rev-vdW-DF2 gives the reaction 3 Ir(acac)3(g) + 1/2 Si2Cl6(g) + 15 H2(g) → Ir3Si(s) + 9 CH3CHCH2(g) + 9 CH2CO(g) + 3 HCl(g) + 9 H2O(g) (acac: acetylacetonate) (remark: this method missed its lab check, putting depositions too far uphill) an electronic reaction energy of 9.14 eV, a reaction free energy with each gas at 1 bar (200 °C) of -2.34 eV, a reaction free energy with each gas at 1 bar (300 °C) of -4.86 eV and a reaction free energy with each gas at 1 bar (400 °C) of -7.30 eV.